DFT results

Crystal; System; Functional; Remark; Harmonic wavenumber of the lowest mode in the band [cm-1]; Harmonic wavenumber of the highest mode in the band [cm-1]
α-cristobalite SiO2(101) with 4.9 single silanols per nm²; band of the symmetric C-H stretch of CH3 bonded to N (2 modes per cell) at the reacting site after the step O-H* + SiMe2(NMe2)2 → O-SiMe2(NMe2)* + HNMe2, 1.6 nm² cell; r2SCAN+rVV10; "such values missed their lab check in r2SCAN+rVV10; the product may have lower forms"; 2969; 2976
Si(110) with adsorbed H covering the rest of the surface; band of the bend of SiH bonded to three Si (8 modes per cell) at the reacting site after the step SiHCl3(g) → SiCl3* + H* (at two bonded surface atoms (bare Si and bare Si)), A_cell = 1.3 nm²; r2SCAN+rVV10; the product may have lower forms; 609; 661